First-principles data

Ba₂CaRe₂N₆ in C2/m, monoclinic / DFT (r2SCAN) / number of 5p electrons per barium atom in filled states: 6.0 / Ba 5p-band center vs. VBM (occupied states): -11.68 eV / number of 5d electrons per rhenium atom in filled states: 4.7 / Re 5d-band center vs. VBM (occupied states): -3.57 eV / number of 2p electrons per nitrogen atom in filled states: 4.2 / N 2p-band center vs. VBM (occupied states): -1.98 eV
YNi4Zn2 in I4/mmm / DFT (r2SCAN) / number of 4d electrons per yttrium atom in filled states: 2.5 / occupied Y 4d band center relative to the Fermi level: -2.80 eV / number of 3d electrons per nickel atom in filled states: 9.0 / occupied Ni 3d band center relative to the Fermi level: -1.62 eV / number of 3d electrons per zinc atom in filled states: 9.9 / occupied Zn 3d band center relative to the Fermi level: -7.30 eV
C₁₄H₈Cl₂N₂O₄ in P1̄, triclinic / r2SCAN+rVV10 / number of 2p electrons per nitrogen atom in filled states: 3.5 / N 2p-band center vs. VBM (occupied states): -4.89 eV / number of 3p electrons per chlorine atom in filled states: 5.0 / Cl 3p-band center vs. VBM (occupied states): -3.25 eV
NaNbF₆ in R3̄, rhombohedral / DFT (r2SCAN) / number of 4d electrons per niobium atom in filled states: 2.2 / Nb 4d-band center vs. VBM (occupied states): -2.63 eV / number of 2p electrons per fluorine atom in filled states: 5.5 / F 2p-band center vs. VBM (occupied states): -1.12 eV
Sr₄SbTe₂Br in I4/mmm, tetragonal / r2SCAN+rVV10 / number of 5p electrons per tellurium atom in filled states: 5.4 / Te 5p-band center vs. VBM (occupied states): -2.16 eV / number of 4p electrons per bromine atom in filled states: 5.7 / Br 4p-band center vs. VBM (occupied states): -4.64 eV
Sr₃Ag₂Sn₇ in P2/m, monoclinic / DFT (r2SCAN) / number of 4d electrons per silver atom in filled states: 9.8 / occupied Ag 4d band center relative to the Fermi level: -5.40 eV / number of 5s electrons per tin atom in filled states: 1.6 / occupied Sn 5s band center relative to the Fermi level: -7.14 eV / number of 5p electrons per tin atom in filled states: 3.0 / occupied Sn 5p band center relative to the Fermi level: -2.52 eV
BaAg₂GaSe₄ in I222, orthorhombic / r2SCAN+rVV10 / number of 4p electrons per gallium atom in filled states: 1.8 / number of 4p electrons per selenium atom in filled states: 4.8 / occupied Se 4p band center relative to the Fermi level: -2.35 eV
YbRhCu in Imma, orthorhombic / DFT (r2SCAN) / number of 5d electrons per ytterbium atom in filled states: 2.0 / occupied Yb 5d band center relative to the Fermi level: -2.78 eV / number of 4f electrons per ytterbium atom in filled states: 13.6 / occupied Yb 4f band center relative to the Fermi level: -0.70 eV / number of 4d electrons per rhodium atom in filled states: 8.4 / occupied Rh 4d band center relative to the Fermi level: -2.26 eV
Zr₂PtGa₃ in Fmmm, orthorhombic / DFT (r2SCAN) / number of 4p electrons per gallium atom in filled states: 2.3 / occupied Ga 4p band center relative to the Fermi level: -3.62 eV
Sc₃Mg₃In₂ in Pm, monoclinic / DFT (r2SCAN) / number of 3d electrons per scandium atom in filled states: 2.0 / occupied Sc 3d band center relative to the Fermi level: -1.31 eV / number of 5s electrons per indium atom in filled states: 1.4 / occupied In 5s band center relative to the Fermi level: -5.92 eV / number of 5p electrons per indium atom in filled states: 3.2 / occupied In 5p band center relative to the Fermi level: -2.23 eV
PbUS₃ in Pnma, orthorhombic / r2SCAN+rVV10 / number of 6s electrons per lead atom in filled states: 1.9 / occupied Pb 6s band center relative to the Fermi level: -7.87 eV / number of 6p electrons per lead atom in filled states: 1.5 / number of 6d electrons per uranium atom in filled states: 2.3 / number of 5f electrons per uranium atom in filled states: 2.9 / occupied U 5f band center relative to the Fermi level: -1.26 eV
Y₁₁Pt₄Al₉ in Cmmm, orthorhombic / DFT (r2SCAN) / number of 4d electrons per yttrium atom in filled states: 2.1 / occupied Y 4d band center relative to the Fermi level: -2.33 eV / number of 5d electrons per platinum atom in filled states: 8.9 / occupied Pt 5d band center relative to the Fermi level: -3.83 eV / number of 3p electrons per aluminum atom in filled states: 2.3 / occupied Al 3p band center relative to the Fermi level: -2.19 eV
Ba₆Ca₂RuIr₃O₁₈ in Cm, monoclinic / DFT (r2SCAN) / number of 2p electrons per oxygen atom in filled states: 5.0 / occupied O 2p band center relative to the Fermi level: -3.57 eV
Mg₃Ga₃Sn in P6₃/m, hexagonal / DFT (r2SCAN) / number of 4s electrons per gallium atom in filled states: 1.4 / occupied Ga 4s band center relative to the Fermi level: -5.61 eV / number of 4p electrons per gallium atom in filled states: 2.3 / occupied Ga 4p band center relative to the Fermi level: -3.89 eV / number of 5s electrons per tin atom in filled states: 1.7 / occupied Sn 5s band center relative to the Fermi level: -7.40 eV
Na₄CdU₃N₈ in R3̄m, rhombohedral / DFT (r2SCAN) / number of 2p electrons per nitrogen atom in filled states: 3.9 / N 2p-band center vs. VBM (occupied states): -2.16 eV
C19H17NS in P-1 / r2SCAN+rVV10 / number of 3p electrons per sulfur atom in filled states: 4.2 / S 3p-band center vs. VBM (occupied states): -1.97 eV
CdCrSnS₄ in Imma, orthorhombic / DFT (r2SCAN) / number of 5p electrons per tin atom in filled states: 1.8 / number of 3p electrons per sulfur atom in filled states: 4.8 / occupied S 3p band center relative to the Fermi level: -4.22 eV
Na₃Ce₂YSe₆ in C2/m, monoclinic / r2SCAN+rVV10 / number of 5d electrons per cerium atom in filled states: 1.8 / number of 4f electrons per cerium atom in filled states: 1.2 / Ce 4f-band center vs. VBM (occupied states): -0.25 eV / number of 4d electrons per yttrium atom in filled states: 1.7 / number of 4p electrons per selenium atom in filled states: 4.8 / Se 4p-band center vs. VBM (occupied states): -2.83 eV
LaAu₄Sn₆ in I4̄2m, tetragonal / DFT (r2SCAN) / number of 5s electrons per tin atom in filled states: 1.6 / occupied Sn 5s band center relative to the Fermi level: -7.06 eV / number of 5p electrons per tin atom in filled states: 2.6 / occupied Sn 5p band center relative to the Fermi level: -3.14 eV
Mg₂Nb₂MoO₈ in C2/c, monoclinic / r2SCAN+U / number of 4d electrons per niobium atom in filled states: 2.7 / Nb 4d-band center vs. VBM (occupied states): -6.07 eV / number of 4d electrons per molybdenum atom in filled states: 4.0 / Mo 4d-band center vs. VBM (occupied states): -4.36 eV / number of 2p electrons per oxygen atom in filled states: 5.0 / O 2p-band center vs. VBM (occupied states): -5.42 eV
NaCu4O(PO4)2Cl in P21/c / r2SCAN+U / number of 3p electrons per chlorine atom in filled states: 5.7 / Cl 3p-band center vs. VBM (occupied states): -1.35 eV
Hf₆FeIn₂ in P6̄2m, hexagonal / DFT (r2SCAN) / number of 5d electrons per hafnium atom in filled states: 3.0 / occupied Hf 5d band center relative to the Fermi level: -1.61 eV / number of 3d electrons per iron atom in filled states: 6.8 / occupied Fe 3d band center relative to the Fermi level: -2.05 eV / number of 5s electrons per indium atom in filled states: 1.1 / occupied In 5s band center relative to the Fermi level: -6.03 eV
KPtS₂O₉ in P1̄, triclinic / DFT (r2SCAN) / number of 2p electrons per oxygen atom in filled states: 4.7 / occupied O 2p band center relative to the Fermi level: -3.80 eV
La₃Pt₃Zn in Cmcm, orthorhombic / DFT (r2SCAN) / number of 3d electrons per zinc atom in filled states: 10 / occupied Zn 3d band center relative to the Fermi level: -7.44 eV